{"formula": "CoRh", "sg": "P4/nmm", "case": "2 + 2 superlattice", "xc": "PET-OMat-S (machine-learned potential)", "bulk modulus [GPa]": 174}